First-principles data

Calculations on full-Heusler SnHfPd2 with DFT-r2SCAN yield a DOS at the Fermi level (SOC included) of 0.38 per eV per atom.
Calculations on Re2Zr4N (space group Fd-3m) with DFT-r2SCAN yield a DOS at the Fermi level (SOC included) of 0.53 per eV per atom.
Calculations on BiBa2SbTe5 (space group Cmc21) with r2SCAN+rVV10 yield a DOS at the Fermi level (SOC included) of 0.17 per eV per atom.
Calculations on SnIn2Pd2RhLa3 (space group Amm2) with DFT-r2SCAN yield a DOS at the Fermi level (SOC included) of 0.69 per eV per atom.
Calculations on Nb4Ta2C3As3 (space group C2/c) with DFT-r2SCAN yield a DOS at the Fermi level (SOC included) of 0.31 per eV per atom.
Calculations on Pt2PdTe2 (space group P-1) with DFT-r2SCAN yield a DOS at the Fermi level (SOC included) of 0.40 per eV per atom.
Calculations on Rh4Mn3Hf (space group Im-3m) with DFT-r2SCAN yield a DOS at the Fermi level (SOC included) of 0.49 per eV per atom and a cohesion energy calculated with SO coupling of 5.25 eV/atom.
Calculations on PtRuTi (space group Amm2) with DFT-r2SCAN yield a DOS at the Fermi level (SOC included) of 0.72 per eV per atom and a cohesion energy calculated with SO coupling of 6.02 eV/atom.
With DFT-r2SCAN, we obtain for InPt6W (space group P4/mmm) a DOS at the Fermi level (SOC included) of 0.57 per eV per atom.
Calculations on Mg4Cu3Au (space group P4/mmm) with DFT-r2SCAN yield a DOS at the Fermi level (SOC included) of 0.28 per eV per atom.
Calculations on Ta4CoTe4 (space group Pbam) with r2SCAN+rVV10 yield a DOS at the Fermi level (SOC included) of 0.37 per eV per atom.
With DFT-r2SCAN, we obtain for Au2AgPt (space group P4/mmm) a DOS at the Fermi level (SOC included) of 0.41 per eV per atom.
With DFT-r2SCAN, we obtain for Be2Ir (space group Cmcm) a DOS at the Fermi level (SOC included) of 0.19 per eV per atom and a cohesion energy calculated with SO coupling of 5.26 eV/atom.
Calculations on Sc5HfGa6 (space group Immm) with DFT-r2SCAN yield a DOS at the Fermi level (SOC included) of 0.44 per eV per atom.
With DFT-r2SCAN, we obtain for Sn2Ga2Mg (space group P4/mbm) a DOS at the Fermi level (SOC included) of 0.39 per eV per atom.
Calculations on Pd3Te2Se2 (space group C2/m) with DFT-r2SCAN yield a DOS at the Fermi level (SOC included) of 0.46 per eV per atom.
Calculations on PtRh4Ca2B4 (space group Fmmm) with DFT-r2SCAN yield a DOS at the Fermi level (SOC included) of 0.10 per eV per atom and a cohesion energy calculated with SO coupling of 5.73 eV/atom.
Calculations on AuPd5Ba12 (space group C2/m) with r2SCAN+rVV10 yield a DOS at the Fermi level (SOC included) of 0.60 per eV per atom.
With r2SCAN+rVV10, we obtain for U2RbSe5 (space group Immm) a DOS at the Fermi level (SOC included) of 0.28 per eV per atom.
With r2SCAN+rVV10, we obtain for Pu2Br3Cl (space group C2/m) a DOS at the Fermi level (SOC included) of 0.56 per eV per atom.
With DFT-r2SCAN, we obtain for SnZn2Sc2 (space group P4/mbm) a DOS at the Fermi level (SOC included) of 0.36 per eV per atom.
With DFT-r2SCAN, we obtain for Ga3PtZr4 (space group Pmm2) a DOS at the Fermi level (SOC included) of 0.58 per eV per atom.
With DFT-r2SCAN, we obtain for GaIrBa (space group P63/mmc) a DOS at the Fermi level (SOC included) of 0.38 per eV per atom.
With DFT-r2SCAN, we obtain for Mg2Pd2Sn (space group P4/mbm) a DOS at the Fermi level (SOC included) of 0.31 per eV per atom.
Calculations on La2Ir3CuAl4 (space group P-4m2) with DFT-r2SCAN yield a DOS at the Fermi level (SOC included) of 0.67 per eV per atom and a cohesion energy calculated with SO coupling of 5.30 eV/atom.
Calculations on Th2Cd3Pb3 (space group Pmmm) with DFT-r2SCAN yield a DOS at the Fermi level (SOC included) of 0.55 per eV per atom.
With DFT-r2SCAN, we obtain for Sn2IrBa (space group Cmcm) a DOS at the Fermi level (SOC included) of 0.45 per eV per atom.
With DFT-r2SCAN, we obtain for SnGa3Ag4La2 (space group P-4m2) a DOS at the Fermi level (SOC included) of 0.51 per eV per atom.
With DFT-r2SCAN, we obtain for NiMoTiHf (space group P4mm) a DOS at the Fermi level (SOC included) of 0.80 per eV per atom.
With DFT-r2SCAN, we obtain for Y3CoSn (space group P21/m) a DOS at the Fermi level (SOC included) of 0.45 per eV per atom.
Calculations on Ir3ZrSc2 (space group Cmmm) with DFT-r2SCAN yield a DOS at the Fermi level (SOC included) of 0.33 per eV per atom and a cohesion energy calculated with SO coupling of 6.49 eV/atom.
With DFT-r2SCAN, we obtain for Hf2NbCo (space group P4/mmm) a DOS at the Fermi level (SOC included) of 0.78 per eV per atom and a cohesion energy calculated with SO coupling of 5.90 eV/atom.